DFT results

1. Sr2CaBiO6 (P21/c): r²SCAN total spin magnetic moment with spin-orbit coupling 1.00 μB per formula unit